DFT results

| Compound | Symmetry | Functional | Calculated least direct gap [eV] |
|---|---|---|---|
| BMgO₄Sc | Pnma | HSE06 hybrid DFT | 6.42 |